Calculated properties

Q: What does HISS give for a pair made of a W substitutional on Hf and an interstitial H atom in ordered Hf0.5Zr0.5O2 [Pc, No. 7] (total magnetic moment 1 μB for q = 0 and 2 μB for q = -1, metastable configuration at q = 0)?
A: The configuration-coordinate difference ΔQ between the q = 0 and q = -1 equilibrium geometries is 2.11 amu^½ Å and the maximum displacement of any atom between the q = 0 and q = -1 geometries is 0.13 Å.

Task: estimate the hybrid DFT (HSE06) result for a pair made of a substitutional Te dopant and an interstitial O atom in silicon (spin-polarized, total moment 0 μB at charge state +2 and 1 μB at charge state +1).
Answer: configuration-coordinate difference ΔQ between the q = +2 and q = +1 equilibrium geometries 0.71 amu^½ Å and maximum displacement of any atom between the q = +2 and q = +1 geometries 0.08 Å

Q: What does DD-r²SCAN give for a Mg substitutional on B in boron nitride [F-43m, No. 216] (spin-polarized, total moment 2 μB at charge state +1 and 1 μB at charge state 0)?
A: The configuration-coordinate difference ΔQ between the q = +1 and q = 0 equilibrium geometries is 0.50 amu^½ Å and the maximum displacement of any atom between the q = +1 and q = 0 geometries is 0.08 Å.

Q: What does DFT (r2SCAN) give for a pair made of a Mg substitutional on Si and a Si antisite on the C site in 4H-silicon carbide (on the quasi-cubic site of C and the quasi-cubic site of Si, net spin 1 μB at charge +3 and 2 μB at charge +2) (remark: it has rearranged away from the named sites; one charge is never the lowest (negative U))?
A: The configuration-coordinate difference ΔQ between the q = +3 and q = +2 equilibrium geometries is 4.30 amu^½ Å and the maximum displacement of any atom between the q = +3 and q = +2 geometries is 0.75 Å.

Q: What does HISS give for a vacancy of C next to a vacancy of C in C [Fd-3m] (net spin 2 μB at charge 0 and 1 μB at charge -1) (remark: the spin is unsure; may be a broken-symmetry spin state)?
A: The configuration-coordinate difference ΔQ between the q = 0 and q = -1 equilibrium geometries is 0.37 amu^½ Å and the maximum displacement of any atom between the q = 0 and q = -1 geometries is 0.06 Å.

Task: estimate the hybrid DFT (HSE06) result for H interstitial near the amorphous Al2O3/amorphous Si3N4 interface (on the a-Si3N4 side, 3.8 Å from interface 2, bonds: 1 N at charge +1, 1 Si at charge -1) (remark: one site in one model; not converged with the cell's size; its depth differs with its charge; this method missed its lab check; includes rebonding).
Answer: configuration-coordinate difference ΔQ between the +1 and -1 charge states 9.0 amu^½ Å

Task: estimate the DD-r²SCAN result for P on Si's site next to a vacancy of Ge in zinc-blende SiGe [F-43m] (an ordered alloy, net spin 1 μB at charge 0 and 0 μB at charge -1) (remark: the same atoms are lower as another defect).
Answer: configuration-coordinate difference ΔQ between the q = 0 and q = -1 equilibrium geometries 5.64 amu^½ Å and maximum displacement of any atom between the q = 0 and q = -1 geometries 0.56 Å

Q: What does HISS give for a Cu substitutional on Ti in anatase titanium dioxide (spin-polarized, total moment 4 μB at charge state +1 and 3 μB at charge state 0) (remark: the same atoms are lower as another defect)?
A: The configuration-coordinate difference ΔQ between the q = +1 and q = 0 equilibrium geometries is 2.58 amu^½ Å and the maximum displacement of any atom between the q = +1 and q = 0 geometries is 0.22 Å.

Task: estimate the HISS result for a pair made of a F substitutional on O and a Ga vacancy defect in β-gallium oxide [C2/m, No. 12] (Ga site with 4 O neighbours at a mean 1.84 Å and O site with 3 Ga neighbours at a mean 1.91 Å, magnetic moment 3 μ_B at q = +1 and 2 μ_B at q = 0, metastable configuration at q = +1).
Answer: configuration-coordinate difference ΔQ between the q = +1 and q = 0 equilibrium geometries 4.09 amu^½ Å and maximum displacement of any atom between the q = +1 and q = 0 geometries 0.29 Å

Q: What does HISS give for As on O's site in monoclinic ZrO2 [P21/c] (on the O site with 3 Zr neighbours at a mean 2.09 Å, net spin 0 μB at charge +5 and 1 μB at charge +4, in a metastable form at charge +4) (remark: it has rearranged away from the named sites; one charge is never the lowest (negative U))?
A: The configuration-coordinate difference ΔQ between the q = +5 and q = +4 equilibrium geometries is 2.65 amu^½ Å and the maximum displacement of any atom between the q = +5 and q = +4 geometries is 0.18 Å.

Q: What does hybrid DFT (HSE06) give for a V_O defect in the vicinity of the interface between a-Al2O3 and the (11-20) surface of ZnO (0.5 Å from interface 1 in a-Al2O3, coordinated by 2 Al and 1 Zn) (remark: one site in one model; one charge is only metastable; a lower structure may be missing; this method missed its lab check; includes rebonding)?
A: The configuration-coordinate difference ΔQ between the +2 and 0 charge states is 10.1 amu^½ Å.

Q: What does HSE06+D3(BJ) give for W on Hf's site near the interface of amorphous HfO2 on monolayer WSe2 (1.8 Å into the amorphous HfO2 from interface 1, at a site bonded to 5 O) (remark: one site in one model; one charge is only metastable; includes a wider rearrangement of the stack; not converged with the cell's size; this method missed its lab check; includes rebonding)?
A: The configuration-coordinate difference ΔQ between the 0 and -2 charge states is 29.6 amu^½ Å.

Q: What does HISS give for a pair made of a Ba substitutional on Hf and an O vacancy defect in m-hafnium oxide (oxygen site having 3 hafnium neighbours, mean distance 2.08 Å, excess of spin-up over spin-down worth 1 μB at charge +1 and 0 μB at charge 0) (remark: one charge is never the lowest (negative U))?
A: The configuration-coordinate difference ΔQ between the q = +1 and q = 0 equilibrium geometries is 3.01 amu^½ Å and the maximum displacement of any atom between the q = +1 and q = 0 geometries is 0.29 Å.

Task: estimate the HISS result for a Ru substitutional on Cd in cadmium telluride (spin-polarized, total moment 4 μB at charge state 0 and 3 μB at charge state -1).
Answer: configuration-coordinate difference ΔQ between the q = 0 and q = -1 equilibrium geometries 2.21 amu^½ Å and maximum displacement of any atom between the q = 0 and q = -1 geometries 0.05 Å

Q: What does hybrid DFT (HSE06) give for indium vacancy near the Al2O3/In0.5Ga0.5As(110) interface (2.6 Å into In0.5Ga0.5As from interface 2, lower (110) face of In0.5Ga0.5As against Al2O3, site bonded to 4 As) (remark: one site in one model; one charge is only metastable; includes a wider rearrangement of the stack; the defect moves or rebonds away from this site; not converged with the cell's size; a charge may be bound only by the small cell; an unsure charge correction; this method missed its lab check; includes rebonding)?
A: The configuration-coordinate difference ΔQ between the -1 and -3 charge states is 10.6 amu^½ Å.

Q: What does HISS give for an O substitutional on As in gallium arsenide (spin-polarized, total moment 1 μB at charge state 0 and 0 μB at charge state -1) (remark: one charge is never the lowest (negative U))?
A: The configuration-coordinate difference ΔQ between the q = 0 and q = -1 equilibrium geometries is 10.92 amu^½ Å and the maximum displacement of any atom between the q = 0 and q = -1 geometries is 1.08 Å.

Task: estimate the hybrid DFT (HSE06) result for an interstitial H atom in zircon-type ZrSiO4 (total magnetic moment 1 μB for q = 0 and 0 μB for q = -1, metastable configuration at q = 0) (remark: one charge is never the lowest (negative U)).
Answer: configuration-coordinate difference ΔQ between the q = 0 and q = -1 equilibrium geometries 2.60 amu^½ Å and maximum displacement of any atom between the q = 0 and q = -1 geometries 0.64 Å

Q: What does HISS give for a pair made of an Al substitutional on Si and a Sn substitutional on Si in α-quartz silica [P3_221, No. 154] (spin-polarized, total moment 0 μB at charge state -1 and 1 μB at charge state -2) (remark: the same atoms are lower as another defect; the pair isn't bound at some charges)?
A: The configuration-coordinate difference ΔQ between the q = -1 and q = -2 equilibrium geometries is 5.77 amu^½ Å and the maximum displacement of any atom between the q = -1 and q = -2 geometries is 0.51 Å.

Task: estimate the hybrid DFT (HSE06) result for a pair made of a Ge substitutional on Al and a N vacancy defect in aluminum nitride (total magnetic moment 1 μB for q = -1 and 0 μB for q = -2, metastable configuration at q = -2) (remark: one charge is never the lowest (negative U)).
Answer: configuration-coordinate difference ΔQ between the q = -1 and q = -2 equilibrium geometries 2.98 amu^½ Å and maximum displacement of any atom between the q = -1 and q = -2 geometries 0.25 Å

Task: estimate the DD-r²SCAN result for an Au substitutional on In in bixbyite indium oxide (indium site having 6 oxygen neighbours, mean distance 2.18 Å, excess of spin-up over spin-down worth 0 μB at charge +2 and 1 μB at charge +1) (remark: one charge is never the lowest (negative U)).
Answer: configuration-coordinate difference ΔQ between the q = +2 and q = +1 equilibrium geometries 2.30 amu^½ Å and maximum displacement of any atom between the q = +2 and q = +1 geometries 0.27 Å

Q: What does DD-r²SCAN give for a N substitutional on O in hafnium silicate [I4_1/amd, No. 141] (spin-polarized, total moment 0 μB at charge state +1 and 1 μB at charge state 0) (remark: one charge is never the lowest (negative U); the same atoms are lower as another defect; the spin is unsure)?
A: The configuration-coordinate difference ΔQ between the q = +1 and q = 0 equilibrium geometries is 5.95 amu^½ Å and the maximum displacement of any atom between the q = +1 and q = 0 geometries is 0.89 Å.

Q: What does HISS give for Fe on Ga's site next to a vacancy of N in wurtzite GaN [P63mc] (net spin 4 μB at charge +2 and 5 μB at charge +1)?
A: The configuration-coordinate difference ΔQ between the q = +2 and q = +1 equilibrium geometries is 6.02 amu^½ Å and the maximum displacement of any atom between the q = +2 and q = +1 geometries is 0.39 Å.

Q: What does HISS give for a B substitutional on Be in wurtzite beryllium oxide [P6_3mc, No. 186] (total magnetic moment 0 μB for q = -3 and 1 μB for q = -4, metastable configuration at q = -4) (remark: the same atoms are lower as another defect; an unsure charge correction)?
A: The configuration-coordinate difference ΔQ between the q = -3 and q = -4 equilibrium geometries is 2.75 amu^½ Å and the maximum displacement of any atom between the q = -3 and q = -4 geometries is 0.67 Å.

Q: What does HISS give for a N substitutional on O in A-lanthanum oxide (total magnetic moment 0 μB for q = +1 and 1 μB for q = 0, metastable configuration at q = 0) (remark: one charge is never the lowest (negative U))?
A: The configuration-coordinate difference ΔQ between the q = +1 and q = 0 equilibrium geometries is 4.35 amu^½ Å and the maximum displacement of any atom between the q = +1 and q = 0 geometries is 0.39 Å.